DFT results

According to r²SCAN+rVV10, a surface O atom (bonded to 3 Sn; 2.2 Å below the surface's top heavy atom; one of 6 alike) of hydroxylated rutile SnO2(110), with 4.7 terminal OH and 4.7 bridging OH per nm² has a length of the shortest oxygen–tin bond of 2.04 Å and a maximum bond distance r_max(O–Sn) of 2.08 Å. According to hybrid DFT (HSE06), Mn on the Si site in 3C-silicon carbide (chemical potentials referenced to the elemental phases) (remark: a hybrid suits this metal reservoir poorly; not checked against measurements) has a formation energy with the Fermi level at midgap of 3.11 eV, a stable charge state q at midgap EF of 1 e, a formation energy in the +1 charge state with the Fermi level at the valence band maximum of 2.00 eV, a formation energy in the 0 charge state with the Fermi level at the valence band maximum of 3.14 eV, a formation energy in the -1 charge state with the Fermi level at the valence band maximum of 4.77 eV and a formation energy in the -2 charge state with the Fermi level at the valence band maximum of 6.91 eV. At the DFT-PBEsol level, Ru4 cluster adsorbed on clean RuAl(110) (energetically best mounded or standing shape) shows a shortest Ru-Ru distance in the cluster of 2.27 Å, a shortest distance to a surface Ru atom of 2.38 Å, a Bader charge transfer from the cluster to the support (positive when the cluster loses electrons) of -1.27 e, a net Hirshfeld spin moment of the cluster of 0.0 μB and an adhesion energy of the cluster to the support, without cluster relaxation energy (positive = attractive) of 11.62 eV. At the r²SCAN ΔSCF on r²SCAN+rVV10 geometries level, a Br atom (bonded to Al; accepting an H bond from O; one of 3 alike) of intact adsorbed AlBr3 on (0001)-oriented α-Al₂O₃ with its surface hydroxylated to 15.3 bridging OH per nm² (θ = 0.73 nm⁻²) (remark: not checked against measurements) shows a Br 3d5/2 core-electron binding energy shift (ΔCEBE) relative to Br bound to Al in an isolated AlBr₃ molecule of -4.20 eV, an initial-state term of ΔEB(Br 3d5/2) relative to Br attached to Al in AlBr₃ gas of -3.16 eV and a final-state effect on the Br 3d5/2 core-electron binding energy shift from Br bonded to Al in gaseous AlBr₃ of -1.04 eV. At the RPBE level, Nb₂AlC MAX phase (space group #194) (remark: not checked against measurements) shows an AFS (sum of spin-up and spin-down) of 22.5 Å⁻², an average carrier speed at the Fermi level of 5.50 ×10⁵ m/s and an electronic density of states at the Fermi energy, N(EF) of 0.463 states/(eV atom). At the transition-state theory with Eckart tunneling on PBE0-D3(BJ)//ωB97X-D3(BJ) level, the gas-phase protolysis TiBr4 + HN(CH3)2 → Ti(N(CH3)2)Br3 + HBr (remark: the same calculation in ωB97M-V missed its lab check on rates) shows a log10(k∞/cm³ molecule⁻¹ s⁻¹) at 100 °C of -18.2, a log10(k∞/cm³ molecule⁻¹ s⁻¹) at 200 °C of -17.3, a log10(k∞/cm³ molecule⁻¹ s⁻¹) at 300 °C of -16.7 and a log10(k∞/cm³ molecule⁻¹ s⁻¹) at 400 °C of -16.3. At the r²SCAN-D4//ωB97X-D3(BJ) level, the electron-induced dipolar dissociation of gaseous SO₂Br into Br⁻ and SO₂⁺ (remark: not checked against measurements) shows a 0 K thermochemical limit for the reaction of 9.16 eV. At the r²SCAN+rVV10 level, Ru(0001) with Si in a quarter of its top layer (remark: the slab's magnetism may be an artefact; the added element's arrangement is assumed) shows a vacuum work function of 4.89 eV. At the DFT (r2SCAN) level, a Zn atom (bonded to 4 O; 3.35 Å from the defect) at interstitial H (charge -1; as H on metal; nearest metals Ga at 1.6 Å, Ga at 2.0 Å, Ga at 2.8 Å, Zn at 3.3 Å and In at 3.4 Å) in low-density a-InGaZnO₄ (ρ = 4.75 g/cm³) (remark: not checked against measurements; a learned potential made the glass; usually not the lowest form at this charge; without the cell's charged background, about 0.2 eV higher per unit of positive charge; with the core hole its sign may differ) shows an initial-state ΔBE(Zn 1s) vs. the Zn mean in the defect-free film of -0.34 eV and an initial-state contribution to the Zn 1s binding energy shift, referenced to the same atom with no defect present of -0.27 eV. At the HSE06-D3(BJ)//r²SCAN+rVV10 level, the reaction N-H* + HfCl4 → N-HfCl3* + HCl at a full inhibitor layer of 2,2,6,6-tetramethyl-3,5-heptanedione (enol) (bound by Hthd + NH2* → C11H19O2* + NH3; 1.7 per nm²), less one molecule per cell, on amorphous Si₃N₄ with 4.3 NH₂ and 4.3 NH per 100 Å² of surface (in-plane cell area 1.16 nm²) (remark: not checked against measurements; its edge-sharing tetrahedra may be unusually reactive; one patch of a glass that a learned potential made; the reference layer relaxed to a lower form; the slab has a lower form) shows a transition-state energy referenced to the reactants at infinite separation of -1.01 eV, a surface reaction barrier starting from the adsorbed state of 1.21 eV, an ETS(inhibited) − ETS(uninhibited), each at its best site of 0.49 eV, an energy of the adsorbed products relative to the separated reactants of -1.30 eV and an E(separated products) − E(separated reactants) of -0.85 eV. At the PBEsol on r²SCAN geometries level, Cu on the Zr site in cubic zirconium monocarbide (ZrC) (space group #225) (chemical potentials bounded by the elemental phases or spontaneous vacancy formation, competing compounds not considered) (remark: not checked against measurements) shows a solution energy of Cu under Zr-rich conditions, relative to bulk Cu of 6.27 eV and a solution energy of Cu under C-rich conditions, relative to bulk Cu of 5.31 eV. At the BEEF-vdW on rescaled rev-vdW-DF2 geometries level, a single molybdenum solute atom on a substitutional site 2.4 Å below the (111) surface of aluminum (remark: the same calculation in rev-vdW-DF2 missed its lab check on pure metals) shows a substitution energy of Mo for Al relative to bulk Mo and bulk Al of -0.58 eV and a segregation energy E_seg with respect to the same type of site at a depth of 4.7 Å (negative if this site is favoured) of 0.38 eV. According to r²SCAN-D4/SMD//B3LYP-D4, the aqueous cleavage of the Hf-O bond of Hf(OH)3-OHf(OH)3 (a cluster model of HfO2) by OH⁻ (3 further explicit waters, etchant at 1 mol/L, hydrolysis) (remark: this method missed its lab check; the metal has fewer neighbors than in many solids, so may react far more easily than its film; the metal may hold too few waters; ωB97M-V's barriers on metals are below measured ones; forms with a further bridge, which can be much lower, were left out) has a Gibbs energy of activation at 25 °C taken as the largest increase from the reactants or any preceding minimum of 48.5 kJ mol⁻¹ and a log10 of the pseudo-first-order Eyring rate constant per bond in s⁻¹ at 25 °C and 1 mol/L etchant of 4.3. At the PBEsol on HSE06 geometries level, a Co–B defect pair (Coᵢ–B(Si)) in silicon (Si) (charge 0, spin 1, about C3v symmetry, nucleus: Si with 4 Si at 2.35 to 2.36 Å, 4.54 Å from the atom with the most spin, mean of 3 alike) (remark: the isotropic part lacks core polarization) shows a ²⁹Si a_iso of -3.28 MHz and a ²⁹Si anisotropic hyperfine parameter b (with A∥ = a + 2b) of -0.71 MHz. According to r²SCAN+rVV10, a shorted FeCAP made of (111)-oriented Pca21 Hf₀.₅Zr₀.₅O₂ and Ru(0001) electrodes (6 cation planes thick, ordered alloy, hcp Ru strained to fit the film, abrupt single-domain model, polarization counted from cubic fluorite, with Nb in place of all the outermost cations and 1/2 O added for each outermost cation at its top interface, polarized away from the top interface) (remark: not checked against measurements) has an out-of-plane polarisation at the film centre normalised to the bulk value of 117 %. According to B2GP-PLYP-D3(BJ)//ωB97X-D3(BJ), the gas-phase dissociation Cu(allyl)2 → Cu(allyl) + allyl (remark: not checked against measurements) has a D_0 of 1.44 eV. According to HISS + transition-state theory with r²SCAN prefactors, O vacancy in amorphous In–Ga–Zn–O with a cation ratio In:Ga:Zn of 2:1:2 (161-atom cell, configuration 1) (remark: a learned potential made the glass; not checked against measurements; corrected for the glass's own relaxation) has a base-10 logarithm of the defect diffusivity in cm²/s at 100 °C in the +2 charge state of -20.7, a base-10 logarithm of the defect diffusivity in cm²/s at 200 °C in the +2 charge state of -16.6, a base-10 logarithm of the defect diffusivity in cm²/s at 300 °C in the +2 charge state of -13.9 and a base-10 logarithm of the defect diffusivity in cm²/s at 400 °C in the +2 charge state of -12.1. According to DFT (r2SCAN), a regular O atom near the interface of amorphous HfO2 on amorphous In2O3 (5.5 Å into the amorphous HfO2 from interface 2, total charge +1, reaction: O-H → H on another O, sought towards the channel's middle) (remark: one path at one site in one model; not checked against measurements) has a backward barrier of 0.11 eV. At the ωB97M-V/C-PCM//B3LYP-D4 level, the aqueous-phase hydrolysis of the Si-O linkage by water in the Si(OH)₃-OSiH₃ cluster representing SiO₂ (1 further explicit water, in pure water, associative path) (remark: this method missed its lab check) shows a Gibbs energy of activation at 25 °C taken as the largest increase from the reactants or any preceding minimum of 117.2 kJ mol⁻¹ and a log10(k_Eyring/s⁻¹) per bond at 25 °C in pure water of -7.7. According to r²SCAN ΔSCF on r²SCAN+rVV10 geometries, a surface O atom (bonded to 4 Zr; 2.1 Å below the surface's top heavy atom; one of 6 alike) of bare monoclinic ZrO2(-111) (remark: its lab check passed, but had no case like this) has an O 1s binding energy (referenced to the vacuum level, calibrated to one measured line) of 535.05 eV, a ΔBE(O 1s) vs. the substrate peak of -0.10 eV, an initial-state part of BE(O 1s) − BE(substrate O 1s) of -0.22 eV and a final-state component of the O 1s CLS (referenced to the substrate line) of 0.12 eV. At the r²SCAN+rVV10 on r²SCAN geometries level, an added Co atom in a-SiO₂ (charge q = -1, EF − E_VBM = Eg/2, mean of the per-cell minimum-energy sites) (remark: not checked against measurements; a learned potential made the glass) shows an incorporation energy with respect to bulk Co of 4.88 eV and a dissolution energy with respect to a free Co atom of -0.02 eV. At the rev-vdW-DF2//r²SCAN+rVV10 level, the reaction O-H* + RuCpEt(CO)2 → O-RuEt(CO)2* + CpH (RuCpEt(CO)2 = dicarbonyl(cyclopentadienyl)(ethyl)ruthenium) on amorphous TiO2 with 4.1 OH per nm² (1.46 nm² cell) (remark: not checked against measurements; one patch of a glass that a learned potential made) shows an energy of the adsorbed products relative to the separated reactants of -0.13 eV, an E(separated products) − E(separated reactants) of 0.89 eV, an E(separated products) − E(separated reactants), with the surface annealed of 0.72 eV and an energy required to desorb the gaseous product of 1.02 eV. At the DFT-PBEsol level, rutile TiO2 with 2 Nd for Ti and 1 O vacancy in 12 formula units (lowest arrangement found, stress-free, space group P1) (remark: not checked against measurements; the rutile cell is partly reconstructed; the rutile cell can't hold a distortion that may lower it) shows a lowest optical phonon frequency ω(Γ) for the 35-atom cell with no LO-TO correction of 46 1/cm and a highest optic-mode wavenumber at the Brillouin-zone centre (cell of 35 atoms, LO–TO splitting omitted) of 856 1/cm. At the DFT (r2SCAN) level, an O atom (bonded to 2 In and 1 Ga; 3.01 Å from the defect) at interstitial H (charge +1; as a hydroxyl; nearest metals Zn at 2.5 Å, Zn at 2.5 Å, In at 2.7 Å, Zn at 2.7 Å and In at 3.0 Å) in amorphous phase of In-Ga-Zn-O with 2:1:3 cation stoichiometry (remark: not checked against measurements; a learned potential made the glass; without the cell's charged background, about 0.2 eV higher per unit of positive charge; with the core hole its sign may differ) shows an initial-state ΔBE(O 1s) vs. the O mean in the defect-free film of -0.27 eV and an initial-state contribution to the O 1s binding energy shift, referenced to the same atom with no defect present of -0.40 eV.